MnCoSb (space group Fm-3m); r²SCAN; vibrational Helmholtz free energy at 50 K: 33 meV/atom; vibrational Helmholtz free energy at 100 K: 30 meV/atom; vibrational Helmholtz free energy at 200 K: 13 meV/atom; vibrational Helmholtz free energy at 298 K: -15 meV/atom; vibrational Helmholtz free energy at 600 K: -143 meV/atom; vibrational Helmholtz free energy at 1000 K: -372 meV/atom
potassium tetrafluoropalladate(II) (K2PdF4) (space group C2/m); r²SCAN; vibrational Helmholtz free energy at 50 K: 41 meV/atom; vibrational Helmholtz free energy at 100 K: 37 meV/atom; vibrational Helmholtz free energy at 200 K: 20 meV/atom; vibrational Helmholtz free energy at 298 K: -7 meV/atom; vibrational Helmholtz free energy at 600 K: -130 meV/atom; vibrational Helmholtz free energy at 1000 K: -351 meV/atom